Simulation summary

Ca<sub>2</sub>PdH<sub>4</sub> (No. 139), (100) surface, film thickness 3.5 Å | r²SCAN | slab thickness between the outermost nuclei: 4.100 Å | shortest nearest-neighbor distance: 1.666 Å
MnCo<sub>4</sub>Al<sub>3</sub> (No. 166) | GGA-PBEsol | density of electronic states g(E) within roughly 0.4 eV on either side of the Fermi level: 0.571 states/eV per atom | electron spin polarization in an energy window around E<sub>F</sub>: 49.55 % | maximum local spin moment: 2.743 μB